Calculated properties

## orthorhombic Mo2NiRh (Cmmm, orthorhombic)
SCAN results
heat of formation: -0.05 eV/atom